First-principles data

Formula; Symmetry; System; Functional; Remark; Result
V2In; I4/mmm; +3% uniaxial strain along [001], other dimensions held; r²SCAN; -; "resistivity–mean free path product in the basal plane 9.043 10⁻¹⁶ Ω m²; energy relative to the unstrained structure 8.694 meV atom⁻¹; uniaxial stress (tension positive) 5.686 GPa"
Ba2InAsO6; Fm-3m; -; r²SCAN; -; "mass per unit volume 7.068 g/cm3; ⟨dNN⟩ 2.095 Å; lattice parameter a 8.075 Å; As-site bond length averaged over the 6 nearest neighbours 1.866 Å"
MgLaCuGa2; I-4m2, #119; -; PBEsol; -; E_f -0.4 eV/atom
ordered Ga0.5Al0.5As; P21/m, #11; same cell size and shape as GaAlP2; TPSSh; -; calculated E_gap 0.7 eV
RbHgBiBr5Cl; P1, #1; -; r²SCANh; -; calculated E_gap 3.5 eV
AgCuCdSiTe4; I-4, #82; (110) plane strained biaxially by +2%, remaining dimensions unchanged; SevenNet-l3i5 (machine-learned potential); -; minimum optical phonon frequency ω_min at the Γ point (imaginary modes negative) 37.39 cm-1
ordered SnS0.5Se1.5; P-1, #2; -; r²SCAN+rVV10; -; minimum optical phonon frequency ω_min at the Γ point (imaginary modes negative) 61.99 cm-1
RuGe; R-3m, #166; same cell size and shape as PtGe; PBEsol; -; "near-Fermi-level density of states (DOS, window half-width ≈ 0.2 eV) 1.290 states/eV per atom; Fermi velocity averaged over the Fermi surface 2.714 10⁵ m/s; ħω_p (directional average) 4.823 eV; free-carrier plasma energy in the ab plane 4.988 eV; unscreened plasma frequency along c 4.475 eV; mean ρ0 × λ over crystal directions 7.575 10⁻¹⁶ Ω m²"
Ca2GaSi; Amm2, #38; -; r²SCAN; -; "lattice parameter a 4.084 Å; lattice constant b 4.439 Å; lattice parameter c 11.02 Å; mass per unit volume 2.958 g/cm3; ⟨dNN⟩ 2.824 Å"
ordered Zr0.75Ti0.25S2; R-3m, #166; -; rVV10; without LO-TO splitting; highest phonon wavenumber at q = 0 (without LO–TO splitting) 322 cm-1
Au2AgZn; P4/mmm, #123; -; r²SCAN; -; average volume per atom 16 Å³/atom
TaVSn; Imma, #74; -; LAK; -; near-Fermi-level density of states (DOS, window half-width ≈ 0.2 eV) 0.571 states/eV per atom
Pd9InSb2; P-3m1; -; PBEsol; without LO-TO splitting; highest phonon wavenumber at q = 0 (without LO–TO splitting) 204 cm-1
Y2Ni2Al; Immm, #71; -; r²SCAN; -; E_f -0.5 eV/atom
TiNi5; Cmmm; -; HSE06; -; near-Fermi-level density of states (DOS, window half-width ≈ 0.2 eV) 0.458 states/eV per atom
ScTiN; P-6m2, #187; same cell size and shape as ScZrN; MS1; -; near-Fermi-level density of states (DOS, window half-width ≈ 0.2 eV) 0.535 states/eV per atom